First-principles data

With rMS-RPBEl, we obtain for Ni5Ir in P-62m (-1.5% (0001) biaxial strain) a net magnetization of 0.6 μ_B/atom.

Calculations on Ga2Ni2Y in Fddd with DFT-r2SCAN yield a V/N of 17 Å³ per atom.

Calculations on Al2Ga2NSb3 in C2 with DFT-HSE06 yield a theoretical Eg^dir of 0.614 eV.

With DFT-HSE06, we obtain for V4CoNi3Si4 in Pmm2 (at 8 GPa) a theoretical bandgap energy of 0.0 eV.

With DFT (LDA), we obtain for Rh2NpSi2 in I4/mmm a net magnetization of 0.7 μ_B/atom.

With HSE06+D3(BJ), we obtain for C28H22O2S4 in P21/c (remark: doubtful: the cell isn't fully relaxed; without LO-TO splitting) a highest Γ-point phonon frequency of 3268 cm⁻¹.

With rev-vdW-DF2, we obtain for HfPt2Se4Te2 in Cm (-1% biaxial strain in the (001) plane) a mean density of states in a window of roughly ±0.2 eV centred on EF of 0.244 states/eV per atom, a strain energy per atom of 1.687 meV/atom and an average in-plane stress (tensile positive) of -1.031 GPa.

With r2SCAN+rVV10, we obtain for ordered Sn0.5Ge0.5O in Pc (+0.5% (010) biaxial strain) a photon energy at which the absorption coefficient reaches 10 μm⁻¹ of 3.198 eV, a reflectance (589 nm) of 21.09 %, a refractive index n (λ = 589 nm) of 2.699, an imaginary part of the refractive index at 589 nm of 0.002, a refractive index n (λ = 193 nm) of 1.646 and an imaginary part of the refractive index at 193 nm of 1.282.

Calculations on ordered InAs0.25Sb0.75 in I-42m with CAM-B3LYP yield a theoretical bandgap energy of 2.1 eV.

Calculations on SnCdNaKS4 in I-4 with DD-RSH-CAM yield a theoretical bandgap energy of 3.8 eV.

Calculations on WCu2Cl6 in R3 with r2SCAN+D3(BJ) yield a formation energy per atom of -0.8 eV per atom.

Calculations on Sc4Se4TeS in C2/m with rev-vdW-DF2 yield a formation energy per atom of -1.6 eV per atom.